In experiments on unstrained CdO (cubic, Fm-3m), the density is 8150 kg/m³ (298 K). r2SCAN gives CdO (R3m, no. 160) (ε_[0001] = +1%, uniaxial) a lattice constant a of 3.604 Å, a lattice constant c of 26.14 Å, a density of 6.526 g/cm³, a mean distance to the nearest neighbour of 2.195 Å, a shortest distance from Cd to its first shell of neighbours of 2.194 Å and a longest distance from Cd to its first shell of neighbours of 2.211 Å. r2SCAN+D3(BJ) predicts that ZrSSe (P3m1, no. 156) has a lattice constant a of 3.728 Å, a lattice constant c of 6.013 Å, a density of 4.641 g/cm³, a mean distance to the nearest neighbour of 2.604 Å and a mean distance from Zr to its 6 nearest neighbours of 2.626 Å.